With r2SCAN+rVV10, we obtain for polar orthorhombic (Pca21) ZrO₂ with Sr on 6.25% of the cation sites and Nb on 12.5% of the cation sites (0 GPa, Zr₂₆Nb₄Sr₂O₆₄ quasirandom supercell, single configuration) an average Z*_Born(Nb) of 6.25 e, an average Z*_Born(Zr) of 5.42 e, an average Z*_Born(Sr) of 2.65 e and an average Z*_Born(O) of -2.68 e.